First-principles data

orthorhombic Al5La2Pd3 in Ibam | r2SCAN | electrons per atom (filled shells, Al 3p) 2.1 | band centre from the Fermi level (filled shells, Al 3p) -2.74 eV
tetragonal Ni2SnTm2 in P4/mbm | r2SCAN | electrons per atom (filled shells, Sn 5p) 3.0 | band centre from the Fermi level (filled shells, Sn 5p) -2.94 eV
rhombohedral neptunyl(VI) fluoride in R-3m | r²SCAN+rVV10 | electrons per atom (filled shells, F 2p) 5.5 | band centre from the valence band top (filled shells, F 2p) -4.18 eV
monoclinic Au3CoSn6 in P21/c | r2SCAN | electrons per atom (filled shells, Co 3d) 8.0 | band centre from the Fermi level (filled shells, Co 3d) -1.83 eV | electrons per atom (filled shells, Au 5d) 9.6 | band centre from the Fermi level (filled shells, Au 5d) -5.18 eV | electrons per atom (filled shells, Sn 5s) 1.6 | band centre from the Fermi level (filled shells, Sn 5s) -7.15 eV
orthorhombic Al6Ir5La3 in Pmmn | r2SCAN | electrons per atom (filled shells, La 5d) 2.3 | band centre from the Fermi level (filled shells, La 5d) -2.91 eV | electrons per atom (filled shells, La 4f) 0.2 | band centre from the Fermi level (filled shells, La 4f) -1.98 eV | electrons per atom (filled shells, Ir 5d) 8.1 | band centre from the Fermi level (filled shells, Ir 5d) -2.73 eV
tetragonal CaGaIr2Ti in I-4m2 | r2SCAN | electrons per atom (filled shells, Ga 4p) 2.4 | band centre from the Fermi level (filled shells, Ga 4p) -3.60 eV
hexagonal Ag2FeZr6 in P-62m | r2SCAN | electrons per atom (filled shells, Zr 4d) 3.1 | band centre from the Fermi level (filled shells, Zr 4d) -1.50 eV | electrons per atom (filled shells, Fe 3d) 6.9 | band centre from the Fermi level (filled shells, Fe 3d) -2.02 eV | electrons per atom (filled shells, Ag 4d) 9.7 | band centre from the Fermi level (filled shells, Ag 4d) -5.29 eV
orthorhombic Ca2FeO4 in Pbam | r²SCAN+U | electrons per atom (filled shells, Fe 3d) 5.6 | band centre from the Fermi level (filled shells, Fe 3d) -5.96 eV | electrons per atom (filled shells, O 2p) 5.2 | band centre from the Fermi level (filled shells, O 2p) -2.57 eV
Cs2OsCl6 in Fm-3m | r²SCAN+rVV10 | electrons per atom (filled shells, Cs 5p) 6.0 | band centre from the valence band top (filled shells, Cs 5p) -7.42 eV | electrons per atom (filled shells, Os 5d) 6.0 | band centre from the valence band top (filled shells, Os 5d) -3.54 eV | electrons per atom (filled shells, Cl 3p) 5.5 | band centre from the valence band top (filled shells, Cl 3p) -3.23 eV
Y2ZnGa8 in P4/mmm | r2SCAN | electrons per atom (filled shells, Ga 4p) 2.0 | band centre from the Fermi level (filled shells, Ga 4p) -3.52 eV
monoclinic MgSrZn11 in C2/m | r2SCAN | electrons per atom (filled shells, Zn 3d) 10 | band centre from the Fermi level (filled shells, Zn 3d) -7.63 eV
trigonal Br6Li2Th in P-31m | r²SCAN+rVV10 | electrons per atom (filled shells, Th 6d) 2.1 | electrons per atom (filled shells, Th 5f) 0.6 | band centre from the valence band top (filled shells, Th 5f) -0.67 eV | electrons per atom (filled shells, Br 4p) 5.4 | band centre from the valence band top (filled shells, Br 4p) -1.11 eV
orthorhombic Ba3STe2 in Immm | r²SCAN+rVV10 | electrons per atom (filled shells, Ba 5p) 6.0 | band centre from the valence band top (filled shells, Ba 5p) -12.47 eV | electrons per atom (filled shells, Te 5s) 1.8 | band centre from the valence band top (filled shells, Te 5s) -9.29 eV | electrons per atom (filled shells, Te 5p) 5.4 | band centre from the valence band top (filled shells, Te 5p) -0.99 eV
monoclinic La4S2SbSi in P2/m | r²SCAN+rVV10 | electrons per atom (filled shells, La 5d) 2.0 | band centre from the Fermi level (filled shells, La 5d) -2.67 eV | electrons per atom (filled shells, La 4f) 0.2 | band centre from the Fermi level (filled shells, La 4f) -1.98 eV | electrons per atom (filled shells, Si 3p) 3.0 | band centre from the Fermi level (filled shells, Si 3p) -1.19 eV
orthorhombic LaN4Pu2 in Cmc21 | r2SCAN | electrons per atom (filled shells, Pu 5f) 5.0 | band centre from the valence band top (filled shells, Pu 5f) -1.29 eV | electrons per atom (filled shells, N 2p) 3.7 | band centre from the valence band top (filled shells, N 2p) -2.57 eV
NiPt4Cu3 in I4/mmm | r2SCAN | electrons per atom (filled shells, Ni 3d) 8.7 | band centre from the Fermi level (filled shells, Ni 3d) -2.18 eV | electrons per atom (filled shells, Pt 5d) 9.1 | band centre from the Fermi level (filled shells, Pt 5d) -3.21 eV | electrons per atom (filled shells, Cu 3d) 9.7 | band centre from the Fermi level (filled shells, Cu 3d) -2.42 eV
orthorhombic CaCu5In2 in Immm | r2SCAN | electrons per atom (filled shells, Cu 3d) 9.8 | band centre from the Fermi level (filled shells, Cu 3d) -3.07 eV | electrons per atom (filled shells, In 5s) 1.5 | band centre from the Fermi level (filled shells, In 5s) -5.45 eV | electrons per atom (filled shells, In 5p) 2.5 | band centre from the Fermi level (filled shells, In 5p) -2.78 eV
tetragonal Al4CuGa3Sr2 in P-4m2 | r2SCAN | electrons per atom (filled shells, Al 3p) 2.3 | band centre from the Fermi level (filled shells, Al 3p) -3.17 eV
orthorhombic GaMgPdZn2 in Cmcm | r2SCAN | electrons per atom (filled shells, Ga 4p) 3.1 | band centre from the Fermi level (filled shells, Ga 4p) -3.25 eV
hexagonal Ni12P7Zr2 in P-6 | r2SCAN | electrons per atom (filled shells, Zr 4d) 3.3 | band centre from the Fermi level (filled shells, Zr 4d) -3.23 eV | electrons per atom (filled shells, Ni 3d) 8.8 | band centre from the Fermi level (filled shells, Ni 3d) -2.61 eV | electrons per atom (filled shells, P 3p) 3.8 | band centre from the Fermi level (filled shells, P 3p) -5.73 eV
cubic lutetium dodecaboride in Fm-3m | r2SCAN | electrons per atom (filled shells, Lu 5d) 2.0 | band centre from the Fermi level (filled shells, Lu 5d) -4.98 eV | electrons per atom (filled shells, Lu 4f) 14 | band centre from the Fermi level (filled shells, Lu 4f) -4.82 eV | electrons per atom (filled shells, B 2p) 2.4 | band centre from the Fermi level (filled shells, B 2p) -5.30 eV
TiRh in P4/mmm | r2SCAN | electrons per atom (filled shells, Ti 3d) 2.7 | band centre from the Fermi level (filled shells, Ti 3d) -2.58 eV | electrons per atom (filled shells, Rh 4d) 8.3 | band centre from the Fermi level (filled shells, Rh 4d) -3.45 eV
LaRh2GeSi in I4mm | r2SCAN | electrons per atom (filled shells, La 5d) 2.1 | band centre from the Fermi level (filled shells, La 5d) -2.90 eV | electrons per atom (filled shells, La 4f) 0.2 | band centre from the Fermi level (filled shells, La 4f) -2.24 eV | electrons per atom (filled shells, Rh 4d) 8.3 | band centre from the Fermi level (filled shells, Rh 4d) -3.27 eV
monoclinic Br4MgSn in P2/m | r²SCAN+rVV10 | electrons per atom (filled shells, Sn 5s) 2.0 | band centre from the valence band top (filled shells, Sn 5s) -5.18 eV | electrons per atom (filled shells, Sn 5p) 1.5 | electrons per atom (filled shells, Br 4p) 5.5 | band centre from the valence band top (filled shells, Br 4p) -2.76 eV